Computed values

With r2SCAN+rVV10//rev-vdW-DF2, we obtain for adsorbed O atom on CO-precovered Mo(110), CO precoverage 12.5 × 10¹⁴ cm⁻² (1.12 nm² cell) (remark: the same calculation in rev-vdW-DF2 missed its lab check on clean surfaces) a formation energy (against H2O(g) and H2(g)) of -1.28 eV and a change in adsorption energy from the clean surface (positive if weaker) of 0.63 eV. With r2SCAN+rVV10//rev-vdW-DF2, we obtain for adsorbed MoI on silicon-terminated MoSi₂(101̄1) (hexagonal polymorph) (remark: the same calculation in rev-vdW-DF2 missed its lab check) a formation energy (against Mo(s), HI(g) and H2(g)) of -1.35 eV. With r2SCAN+rVV10//rev-vdW-DF2, we obtain for Rh(CH₂CHCCH₂) on the (211) surface of rhodium (remark: the same calculation in rev-vdW-DF2 missed its lab check; the slab's lower magnetic state isn't used) a formation energy (against Rh(s), CH4(g) and H2(g)) of 3.38 eV. Calculations on oxygen interstitial (O_i) in amorphous In-Zn oxide with In:Zn = 1:2 (at a site where it rests at charge 0 as a peroxide ion, with O bonded to Zn at 1.97 Å, Zn at 2.08 Å, and O bonded to In at 2.13 Å, In at 2.23 Å, Zn at 2.42 Å, Fermi level at the conduction band minimum, against ½O2) with DD-PBE0 (remark: a learned potential made the glass; not checked against measurements, and a related check on crystals missed; a single hole may be bound too weakly; one site in one model) yield a formation energy (charge -1) of 0.64 eV. Calculations on adsorbed SiN on Al-terminated θ-CuAl₂(001) with rev-vdW-DF2 (remark: this method missed its lab check) yield a formation energy (against NH3(g), SiH4(g) and H2(g)) of -0.25 eV. With RPBE//rev-vdW-DF2, we obtain for the Ru adatom on N/Ru(0001) at a precoverage of 5.9 N per nm² (1.02 nm² cell) (remark: the same calculation in rev-vdW-DF2 missed its lab check on clean surfaces) a formation energy (against Ru(s)) of 1.56 eV and a change in adsorption energy from the clean surface (positive if weaker) of 0.33 eV. With RPBE//rev-vdW-DF2, we obtain for CH3CNCH2 adsorbed on Ni-terminated δ-Ni2Si(100) (axes b < a < c) (remark: the same calculation in rev-vdW-DF2 missed its lab check) a formation energy (against CH4(g), NH3(g) and H2(g)) of 4.42 eV. With optB88-vdW//rev-vdW-DF2, we obtain for Al(C₂H₅) adsorbed on the Al-terminated Al₃Ti(110) surface (remark: the same calculation in rev-vdW-DF2 missed its lab check) a formation energy (against Al(s), CH4(g) and H2(g)) of 0.67 eV. With HISS, we obtain for an interstitial O₂ molecule in amorphous In-Ga-Zn oxide (In:Ga:Zn = 3:1:1) (at a site beside a void where it rests at charge 0 as a triplet O2 molecule, with O bonded to no metal, and O bonded to no metal, Fermi level at the conduction band minimum, against O2 gas) (remark: a learned potential made the glass; not checked against measurements, and a related check on crystals missed; without dispersion; one site in one model) a formation energy (charge 0) of 1.08 eV, a formation energy (charge -1) of -0.21 eV and a formation energy (charge -2) of -0.80 eV. Calculations on the F_O defect in amorphous InGaZnO₄ (at an O site originally bonded to Ga at 1.83 Å, Zn at 1.93 Å, Zn at 1.96 Å, Fermi level at the conduction band minimum, against ½F2 and ½O2) with HISS (remark: a learned potential made the glass; not checked against measurements; one site in one model) yield a formation energy (charge +1) of -0.59 eV. Calculations on F_O in amorphous In-Ga-Zn-O (In:Ga:Zn = 1:3:2) (mean over sites, Fermi level at the conduction band minimum, against ½F2 and ½O2) with DFT (r2SCAN) (remark: a learned potential made the glass; not checked against measurements) yield a formation energy (charge +1) of -0.47 eV. Calculations on SiCl2F adsorbed on Si-terminated NbSi2(10-12) with optB88-vdW//rev-vdW-DF2 (remark: the same calculation in rev-vdW-DF2 missed its lab check) yield a formation energy (against HF(g), SiH4(g), HCl(g) and H2(g)) of -3.76 eV. Calculations on self-trapped holes (a peroxide at charge +2) in amorphous In-Ga-Zn oxide (In:Ga:Zn = 10:1:1) (on atoms within a few Å of an O site at the top of the valence band, originally bonded to Zn at 1.91 Å, In at 2.09 Å, In at 2.11 Å, Fermi level at the conduction band minimum, against the perfect film) with hybrid DFT (HSE06) (remark: a learned potential made the glass; not checked against measurements, and a related check on crystals missed; one site in one model) yield a formation energy (charge +2) of 2.24 eV. With HSE06 (relaxed in HSE06), we obtain for fluorine interstitial (F_i) in amorphous In-Zn oxide with In:Zn = 5:1 (at a site where it rests at charge -1 as a fluoride ion, with F bonded to In at 2.14 Å, In at 2.21 Å, Fermi level at the conduction band minimum, against ½F2) (remark: a learned potential made the glass; not checked against measurements; one site in one model) a formation energy (charge -1) of -2.85 eV. Calculations on SiHN(CH₃)₂ adsorbed on the Si-terminated TaSi₂(101̄2) surface with RPBE//rev-vdW-DF2 (remark: the same calculation in rev-vdW-DF2 missed its lab check) yield a formation energy (against CH4(g), NH3(g), SiH4(g) and H2(g)) of 1.69 eV. With RPBE//rev-vdW-DF2, we obtain for IrI on the (111) surface of iridium (remark: the same calculation in rev-vdW-DF2 missed its lab check) a formation energy (against Ir(s), HI(g) and H2(g)) of -0.20 eV.